First-principles data

crystal; case; theory; Hirshfeld charge on In [e]; q_Hirshfeld per Cl atom [e]; Hirshfeld spin population ρ_spin(In); unpaired spin population on each chlorine from Hirshfeld analysis
gaseous InCl3(CO)⁻; doublet, in loosely held pieces, anion of: carbonyltrichloroindium; ωB97X-D3(BJ); 0.26; -0.41; 0.66; 0.10